DFT results

With CHGNet 0.3.0+D3(BJ) (machine-learned potential), we obtain for GeSi<sub>3</sub>O<sub>8</sub> (Pmmm) (uniaxial [001] strain of -0.5%) an energy relative to the unstrained cell of 0.302 meV/atom and a uniaxial stress, positive in tension of -2.313 GPa.

With PBEsol, we obtain for Al<sub>4</sub>SbAs<sub>3</sub> (P-43m) (+1.5% equibiaxial strain in (001)) an energy relative to the unstrained cell of 3.354 meV/atom and a mean in-plane stress, positive in tension of 1.427 GPa.

With PET-OMat-S (machine-learned potential), we obtain for TiHf (Pmm2) (uniaxial [100] strain of +2%) an energy relative to the unstrained cell of 3.624 meV/atom and a uniaxial stress, positive in tension of 2.978 GPa.

Calculations on NaMgAs (P4/nmm) (-0.75% equibiaxial strain in (001)) with WC yield an energy relative to the unstrained cell of 0.616 meV/atom and a mean in-plane stress, positive in tension of -0.589 GPa.